DFT results

With hybrid DFT (HSE06), we obtain for a tantalum-for-silicon substitution in 4H-silicon carbide [P63mc] (ground-state structure at each charge state q) (remark: a charge isn't stable at this strain; not checked against measurements) a CTL (0/-1) referenced to the valence band edge, -2% in-plane biaxial strain on (001) of 3.111 eV and a (0/-1) charge transition level above the VBM at -1% strain under uniaxial stress along [100], most favorable defect orientation of 3.071 eV.
Calculations on a manganese-for-titanium substitution in anatase titanium dioxide [I41/amd] (ground-state structure at each charge state q) with hybrid DFT (HSE06) (remark: the supercell may bias an open shell's anisotropy; a doubtful electronic state; it may have changed its form; not checked against measurements) yield a CTL (0/-1) referenced to the valence band edge, -2% in-plane biaxial strain on (001) of 2.491 eV.
Calculations on a pair made of a lithium-for-zinc substitution and a tin-for-indium substitution in InGaZnO4 (IGZO) [P2/m] (ordered cation distribution, stable (not metastable) configuration for each charge state) with hybrid DFT (HSE06) (remark: the pair may not be bound; the supercell may bias an open shell's anisotropy; a charge isn't stable at this strain; not checked against measurements) yield a CTL (+1/0) referenced to the valence band edge, -2% in-plane biaxial strain on (001) of 0.269 eV.
Calculations on a silver-for-silicon substitution in α-quartz silica (ground-state structure at each charge state q) with hybrid DFT (HSE06) (remark: the supercell may bias an open shell's anisotropy; a doubtful electronic state; depends on the cell's size; it may have changed its form; not checked against measurements) yield a CTL (0/-1) referenced to the valence band edge, -2% in-plane biaxial strain on (001) of 2.150 eV.